Computed values

When the W(110)/w-Al₀.₇₅Sc₀.₂₅N(0001)/W(110) capacitor in short circuit (monodomain layer 8 cation planes thick, lower-fraction cation ordered into zigzag chains, abrupt junctions, bcc W strained to be commensurate with the layer) is calculated with RPBE on r²SCAN+rVV10 geometries (remark: not checked against measurements; the electrode is strained by up to 6.7%), the out-of-plane electric field E_film (negative if opposed to the polarization P) is 4.9 MV/cm.

When (001)-oriented polar orthorhombic Hf₀.₅Zr₀.₅O₂ (space group Pca2_1) between short-circuited (110)-oriented molybdenum electrodes (8 cation planes thick, ordered alloy, bcc Mo strained to fit the film, abrupt single-domain model, polarization counted from cubic fluorite, with 1 O added for each outermost cation at its top interface, polarized toward the top interface) is calculated with PBEsol on r²SCAN+rVV10 geometries (remark: not checked against measurements), the out-of-plane electric field E_film (negative if opposed to the polarization P) is 0.0 MV/cm.

We ran TASK on r²SCAN+rVV10 geometries on a short-circuited Pt(001)/PbTiO₃(001)/Pt(001) capacitor with a tetragonal P4mm film (16 cation planes thick, ending in TiO2 below and PbO above, fcc Pt strained to fit the film, abrupt single-domain model, polarized away from the top interface) (remark: not checked against measurements; a band edge is near the Fermi level in r2SCAN+rVV10, so carriers may spill into the film) and found that its out-of-plane electric field E_film (negative if opposed to the polarization P) is -4.0 MV/cm.

When an orthorhombic (Pca2_1) Hf₀.₅Zr₀.₅O₂(001) ferroelectric capacitor with Ti-terminated TiN(111) electrodes at zero bias (thickness 8 cation planes, ordered alloy, NaCl-type TiN strained to the film, abrupt single-domain model, cubic fluorite as the polarization reference, top interface with 1/2 additional O per outermost cation, polarization down (away from the top)) is calculated with RPBE on r²SCAN+rVV10 geometries (remark: not checked against measurements; the film became distorted at an interface), the out-of-plane electric field E_film (negative if opposed to the polarization P) is -0.8 MV/cm.

We ran TASK on r²SCAN+rVV10 geometries on a TiN(001)/P4mm-BaTiO₃(001)/TiN(001) capacitor under short-circuit boundary conditions (16 cation planes thick, ending in TiO2 below and BaO above, rock-salt TiN strained to fit the film, abrupt single-domain model, polarized toward the top interface) (remark: not checked against measurements; the electrode is strained by up to 6.1%; carriers spilled into the film in r2SCAN+rVV10, so barriers and fields reflect a pinned band edge, not the interface) and found that its out-of-plane electric field E_film (negative if opposed to the polarization P) is -0.7 MV/cm.

We ran LDA on r²SCAN+rVV10 geometries on the Mo(110)/w-Al₀.₆₇Sc₀.₃₃N(0001)/Mo(110) capacitor in short circuit (monodomain layer 8 cation planes thick, lower-fraction cation ordered into zigzag chains, abrupt junctions, bcc Mo strained to be commensurate with the layer) (remark: not checked against measurements) and found that its out-of-plane electric field E_film (negative if opposed to the polarization P) is 1.8 MV/cm.

We ran TASK on r²SCAN+rVV10 geometries on a wurtzite Al₀.₇₅Sc₀.₂₅N(0001) film sandwiched between Ta-terminated TaN(111) electrodes under short-circuit conditions (monodomain ordered-alloy ferroelectric (zigzag minority-cation chains) 8 cation layers thick, B1 TaN constrained to its in-plane lattice, abrupt interfaces) (remark: not checked against measurements; an electrode reconstructed) and found that its out-of-plane electric field E_film (negative if opposed to the polarization P) is 1.7 MV/cm.

We ran TASK on r²SCAN+rVV10 geometries on an orthorhombic (Pca2_1) ZrO₂(111) ferroelectric capacitor with N-terminated MoN(0001) electrodes at zero bias (thickness 6 cation planes, NiAs-structured MoN strained in plane to the ferroelectric, atomically sharp interfaces, monodomain, polarization with respect to the cubic fluorite phase) (remark: not checked against measurements; an electrode reconstructed; the film became distorted at an interface) and found that its out-of-plane electric field E_film (negative if opposed to the polarization P) is -2.3 MV/cm.

When tetragonal-phase (P4mm) PbTiO₃(001) with RuO₂-terminated SrRuO₃(001) top and bottom contacts shorted together (17 cation planes thick, ending in PbO, cubic perovskite SrRuO3 strained to fit the film, abrupt single-domain model, with Sr in place of all the outermost cations at its top interface, polarized toward the top interface) is calculated with LDA on r²SCAN+rVV10 geometries (remark: not checked against measurements; carriers spilled into the film in r2SCAN+rVV10, so barriers and fields reflect a pinned band edge, not the interface), the out-of-plane electric field E_film (negative if opposed to the polarization P) is -3.6 MV/cm.

When the Al(111)/w-Al₀.₆₇Sc₀.₃₃N(0001)/Al(111) capacitor in short circuit (tFE = 8 cation layers, ordered alloy (minority-cation zigzag chains), Al (fcc) strained to the FE, abrupt interfaces, single domain) is calculated with self-consistent HSE06 on r²SCAN+rVV10 geometries (remark: not checked against measurements; an electrode reconstructed; a hybrid is unreliable in the metal), the out-of-plane electric field E_film (negative if opposed to the polarization P) is 0.9 MV/cm.

We ran TASK on r²SCAN+rVV10 geometries on a short-circuited Pt(001)/BaTiO₃(001)/Pt(001) capacitor with a tetragonal P4mm film (thickness 16 cation planes, terminated by TiO₂ at the lower and BaO at the upper interface, face-centered cubic platinum strained to match the film, abrupt junctions, single domain, P spontaneously reversed to point to the top electrode) (remark: not checked against measurements) and found that its out-of-plane electric field E_film (negative if opposed to the polarization P) is 2.3 MV/cm.

When a shorted capacitor of monoclinic (P21/c) ZrO2 (001) between W(110) electrodes (8 cation planes thick, clamped to the polar phase's lattice, twofold axis a along the polar phase's long axis, bcc W strained to fit the film, abrupt single-domain model) is calculated with RPBE on r²SCAN+rVV10 geometries (remark: not checked against measurements), the out-of-plane E-field magnitude inside the film is 0.0 MV/cm.

We ran PBEsol on r²SCAN+rVV10 geometries on a shorted capacitor of tetragonal (P4mm) PbTiO3 (001) between IrO2-ended SrIrO3(001) electrodes (17 cation planes thick, ending in PbO, cubic perovskite SrIrO3 strained to fit the film, abrupt single-domain model) (remark: not checked against measurements; a band edge is near the Fermi level in r2SCAN+rVV10, so carriers may spill into the film) and found that its out-of-plane electric field E_film (negative if opposed to the polarization P) is -3.0 MV/cm.

We ran LDA on r²SCAN+rVV10 geometries on a shorted capacitor of wurtzite Zn0.67Mg0.33O (0001) between Pt(111) electrodes (8 cation planes thick, ordered alloy with zigzag chains of the rarer cation, fcc Pt strained to fit the film, abrupt single-domain model) (remark: not checked against measurements; a band edge may be pinned at the Fermi level) and found that its out-of-plane electric field E_film (negative if opposed to the polarization P) is 3.0 MV/cm.

When a shorted capacitor of tetragonal (P4mm) BaTiO3 (001) between Pd(001) electrodes (17 cation planes thick, ending in BaO, fcc Pd strained to fit the film, abrupt single-domain model) is calculated with RPBE on r²SCAN+rVV10 geometries (remark: not checked against measurements), the out-of-plane electric field E_film (negative if opposed to the polarization P) is -0.8 MV/cm.

When an orthorhombic (Pca2_1) Hf₀.₅Zr₀.₅O₂(001) ferroelectric capacitor with Nb-terminated NbN(111) electrodes at zero bias (8 cation layers, ordered alloy, rock-salt NbN strained to match the film, abrupt interfaces, single domain, polarization referenced to cubic fluorite) is calculated with PBEsol on r²SCAN+rVV10 geometries (remark: not checked against measurements; an electrode reconstructed; a band edge may be pinned at the Fermi level), the out-of-plane electric field E_film (negative if opposed to the polarization P) is -2.8 MV/cm.

We ran RPBE on r²SCAN+rVV10 geometries on tetragonal-phase (P4mm) PbTiO₃(001) with SrO-terminated SrVO₃(001) top and bottom contacts shorted together (monodomain ferroelectric of 17 cation planes with TiO₂ terminations, cubic-perovskite-type SrVO₃ epitaxially strained to it, atomically sharp interfaces) (remark: not checked against measurements; sensitive to spin; carriers spilled into the film in r2SCAN+rVV10, so barriers and fields reflect a pinned band edge, not the interface) and found that its out-of-plane electric field E_film (negative if opposed to the polarization P) is -3.7 MV/cm.

When a wurtzite AlN(0001) thin film sandwiched between CoAl(110) electrodes under short-circuit conditions (film thickness 8 cation planes, CsCl-structured CoAl strained in-plane to match the film, atomically sharp interfaces, single-domain state) is calculated with LDA on r²SCAN+rVV10 geometries (remark: not checked against measurements), the out-of-plane electric field E_film (negative if opposed to the polarization P) is 2.5 MV/cm.

When a wurtzite GaN(0001) film sandwiched between C-terminated TiC(111) electrodes under short-circuit conditions (single-domain film of 8 cation layers, rocksalt TiC strained to the film lattice) is calculated with LDA on r²SCAN+rVV10 geometries (remark: not checked against measurements; an interface reacted; a band edge is near the Fermi level in r2SCAN+rVV10, so carriers may spill into the film), the out-of-plane electric field E_film (negative if opposed to the polarization P) is 8.3 MV/cm.

We ran RPBE on r²SCAN+rVV10 geometries on a TiN(001)/P4mm-KNbO₃(001)/TiN(001) capacitor under short-circuit boundary conditions (17 cation planes thick, ending in NbO2, rock-salt TiN strained to fit the film, abrupt single-domain model) (remark: not checked against measurements; the electrode is strained by up to 6.0%; sensitive to the k-mesh; carriers spilled into the film in r2SCAN+rVV10, so barriers and fields reflect a pinned band edge, not the interface) and found that its out-of-plane electric field E_film (negative if opposed to the polarization P) is -0.1 MV/cm.

When a slab of hexagonal wurtzite GaN(0001) in contact on both sides with the Ti-terminated surface of short-circuited TiB₂(0001) electrodes (film thickness 8 cation planes, AlB₂-structured TiB₂ strained in-plane to match the film, atomically sharp interfaces, single-domain state) is calculated with r²SCAN+rVV10 (remark: not checked against measurements; the electrode is strained by up to 5.2%; carriers spilled into the film in r2SCAN+rVV10, so barriers and fields reflect a pinned band edge, not the interface), the out-of-plane electric field E_film (negative if opposed to the polarization P) is 6.0 MV/cm.

We ran PBEsol on r²SCAN+rVV10 geometries on (001)-oriented polar orthorhombic Hf₀.₅Zr₀.₅O₂ (space group Pca2_1) between short-circuited (110)-oriented tungsten electrodes (8 cation planes thick, ordered alloy, bcc W strained to fit the film, abrupt single-domain model, polarization counted from cubic fluorite, with 1/2 O removed and 1/2 F added for each outermost cation at its top interface, polarized toward the top interface) (remark: not checked against measurements) and found that its out-of-plane electric field E_film (negative if opposed to the polarization P) is 0.5 MV/cm.

When a shorted capacitor of tetragonal (P4mm) PbTiO3 (001) between Ir(001) electrodes (17 cation planes thick, ending in TiO2, fcc Ir strained to fit the film, abrupt single-domain model) is calculated with LDA on r²SCAN+rVV10 geometries (remark: not checked against measurements; carriers spilled into the film in r2SCAN+rVV10, so barriers and fields reflect a pinned band edge, not the interface), the out-of-plane electric field E_film (negative if opposed to the polarization P) is -2.1 MV/cm.

We ran r²SCAN+rVV10 on a short-circuited CoSi₂(001)/HfO₂(001)/CoSi₂(001) capacitor with a ferroelectric Pca2_1 film and Si-terminated electrodes (monodomain ferroelectric 8 cation layers thick, CoSi₂ (CaF2 structure) constrained to its in-plane lattice, abrupt interfaces, polarization with respect to Fm-3m fluorite) (remark: not checked against measurements; the electrode is strained by up to 5.6%) and found that its out-of-plane electric field E_film (negative if opposed to the polarization P) is -0.6 MV/cm.